| formula | method | log10 of the apparent diffusivity in m²/s | log10 permeability (mol/m/s/Pa^0.5) |
|---|---|---|---|
| H in W–20 ppm Ru at 300 °C | PBE with harmonic transition-state theory and trapping | -8.451 | -17.51 |